prereaction complex for the ligand exchange Ti(CH3)Cl3(g) + AlH3(g) → TiHCl3(g) + AlH2(CH3)(g), singlet state
functional: ωB97X-D3(BJ)
length of the Ti–C bond that is cleaved in the reaction: 2.04 Å
titanium-carbon bond order from Mayer analysis for the bond that the reaction breaks: 1.19
length of the Al–H bond that is cleaved in the reaction: 1.70 Å
aluminum-hydrogen bond order from Mayer analysis for the bond that the reaction breaks: 0.42
r_Ti–H (bond formed during the reaction): 1.80 Å
Mayer bond order (MBO) of the Ti–H bond created during the reaction: 0.52

gaseous Ti(tBu)Cl3
functional: PBE0-D3(BJ)
d_Ti-C (central atom-ligand bond): 2.042 Å
d_Ti-Cl (central atom-ligand bond): 2.192 Å
IAO atomic charge at the Ti center: 1.23 e
Bader partial charge on the Ti centre: 1.97 e

bimolecular gas-phase exchange TiI4 + Al(CH3)3 → Ti(CH3)I3 + Al(CH3)2I
functional: ωB97X-D3(BJ)
Ti-C distance (new bond, first product): 2.01 Å
MBO of the newly formed Ti–C bond in product 1: 1.23
q_Ti (Hirshfeld, product 1): 0.27 e
newly formed Al–I bond distance in product 2: 2.47 Å
BO_Mayer(Al–I) of the new bond in product 2: 1.13
net charge on Al in the second product from Hirshfeld population analysis: 0.53 e

gaseous TiCpBr⁻, quartet, anion of: bromo(cyclopentadienyl)titanium
functional: ωB97X-D3(BJ)
remark: a ground state's spin is unsure
Ti–C distance (center to ligand): 2.347 Å
internuclear separation R(Ti–Br): 2.531 Å
∠(Br–Ti–Cp_cent): 180 deg

gaseous TiMe⁺, triplet, cation of: methyltitanium
functional: ωB97X-D3(BJ)
internuclear separation R(Ti–C): 2.059 Å

gaseous TiPh(NMe2)3
functional: PBE0-D3(BJ)
d_Ti-C (central atom-ligand bond): 2.120 Å
d_Ti-N (central atom-ligand bond): 1.884 Å
IAO atomic charge at the Ti center: 1.30 e
Bader partial charge on the Ti centre: 2.07 e

gaseous TiMe2
functional: PBE0-D3(BJ)
d_Ti-C (central atom-ligand bond): 2.095 Å
IAO atomic charge at the Ti center: 0.90 e
Bader partial charge on the Ti centre: 1.17 e

gaseous Ti(iPr)(OMe)3, name: isopropyltrimethoxotitanium
functional: ωB97X-D3(BJ)
Ti–C distance (center to ligand): 2.072 Å
Ti–O distance (center to ligand): 1.790 Å
smallest C–Ti–O bond angle: 104 deg
widest C–Ti–O angle: 105 deg
O–Ti–O interatomic angle: 114 deg

gaseous TiEtCl⁺, doublet, cation of: chloro(ethyl)titanium
functional: ωB97X-D3(BJ)
Ti–C distance (center to ligand): 1.992 Å
internuclear separation R(Ti–Cl): 2.161 Å
angle subtended at Ti by C and Cl: 119 deg

the gas-phase reaction TiCl4 + Si(CH3)(OSiH3)3 → Ti(CH3)Cl3 + SiCl(OSiH3)3, second reactant: a molecular model of a methyl; surface modeled: a low-k organosilicate
functional: ωB97X-D3(BJ)
Ti-C distance (new bond, first product): 2.01 Å
MBO of the newly formed Ti–C bond in product 1: 1.20
q_Ti (Hirshfeld, product 1): 0.45 e
newly formed Si–Cl bond distance in product 2: 2.06 Å
BO_Mayer(Si–Cl) of the new bond in product 2: 1.12
Hirshfeld charge q(Si) at the reaction site of product 2: 0.57 e

gaseous Ti(nPr)(OMe)3
functional: PBE0-D3(BJ)
d_Ti-C (central atom-ligand bond): 2.081 Å
d_Ti-O (central atom-ligand bond): 1.782 Å
IAO atomic charge at the Ti center: 1.44 e
Bader partial charge on the Ti centre: 2.19 e

gaseous Ti(iPr)(OMe)3⁺, doublet, cation of: isopropyltrimethoxotitanium
functional: ωB97X-D3(BJ)
Ti–C distance (center to ligand): 2.330 Å
Ti–O distance (center to ligand): 1.743 Å
smallest C–Ti–O bond angle: 104 deg
widest C–Ti–O angle: 105 deg
minimum bond angle θ(O–Ti–O): 113 deg
max. bond angle O-Ti-O: 114 deg

gaseous [Ti(iPr)4]2
functional: PBE0-D3(BJ)
d_Ti-C (central atom-ligand bond): 2.086 Å
IAO atomic charge at the Ti center: 1.35 e
Bader partial charge on the Ti centre: 1.88 e
interatomic distance between the two central atoms: 5.392 Å

insertion channel of the gas-phase SiH2 + Ti(CH3)Cl3 reaction leading to Ti(SiH2CH3)Cl3
functional: ωB97X-D3(BJ)
length of the first reactant's titanium–carbon bond undergoing reaction: 2.01 Å
BO_Mayer(Ti–C) of the reacting bond in reactant 1: 1.20
Hirshfeld charge q_Ti in reactant 1: 0.45 e

gaseous TiEtCl2⁺, singlet, cation of: dichloro(ethyl)titanium
functional: ωB97X-D3(BJ)
Ti–C distance (center to ligand): 1.976 Å
Ti–Cl distance (center to ligand): 2.127 Å
smallest C–Ti–Cl bond angle: 110 deg
widest C–Ti–Cl angle: 111 deg
Cl–Ti–Cl interatomic angle: 121 deg

gaseous Ti(CH3)Cl3
functional: PBE0-D3(BJ)
titanium-carbon bond length (central atom to ligand atom): 2.02 Å
titanium-chlorine bond length (central atom to ligand atom): 2.177 Å
IAO atomic charge at the Ti center: 1.25 e
Bader atomic charge at the Ti centre: 2.01 e

reaction of Ti(CH3)Cl3 with Si2H6 to form Ti(SiH3)Cl3 and SiH3CH3 in the gas phase
functional: ωB97X-D3(BJ)
length of the first reactant's titanium–carbon bond undergoing reaction: 2.01 Å
BO_Mayer(Ti–C) of the reacting bond in reactant 1: 1.20
Hirshfeld charge q_Ti in reactant 1: 0.45 e
length of the reacting Si–Si bond in the second reactant: 2.33 Å
bond order (Mayer) of the second reactant's Si-Si bond involved in the reaction: 0.95
Hirshfeld partial charge on Si at the reaction site of the second reactant: 0.2 e

Ti(CH3)Cl3 + Si2H6 → Ti(SiH3)Cl3 + SiH3CH3 silylation transition state in the gas phase, singlet PES
functional: ωB97X-D3(BJ)
breaking Ti–C bond length: 2.26 Å
Ti–C Mayer BO (bond being broken): 0.63
d(Si–Si) of the breaking bond: 2.46 Å
Mayer bond order of the breaking Si-Si bond: 0.58
length of the forming Ti–Si bond: 2.74 Å
Mayer bond index for the forming Ti-Si bond: 0.47

gaseous Ti(CF3)Cl3⁺, doublet, rearranged, cation of: trichloro(trifluoromethyl)titanium
functional: ωB97X-D3(BJ)
internuclear separation R(Ti–C): 2.259 Å
smallest Ti–Cl separation: 2.126 Å

the gas-phase ligand exchange TiI4 + Zn(C2H5)2 → Ti(C2H5)I3 + Zn(C2H5)I
functional: ωB97X-D3(BJ)
Ti-C distance (new bond, first product): 2.01 Å
MBO of the newly formed Ti–C bond in product 1: 1.17
q_Ti (Hirshfeld, product 1): 0.27 e
newly formed Zn–I bond distance in product 2: 2.42 Å
BO_Mayer(Zn–I) of the new bond in product 2: 1.10
net charge on Zn in the second product from Hirshfeld population analysis: 0.45 e

gaseous Ti(CF3)(OMe)3⁺, doublet, cation of: trimethoxo(trifluoromethyl)titanium
functional: ωB97X-D3(BJ)
Ti–C distance (center to ligand): 2.563 Å
Ti–O distance (center to ligand): 1.732 Å
smallest C–Ti–O bond angle: 98 deg
widest C–Ti–O angle: 100 deg
O–Ti–O interatomic angle: 118 deg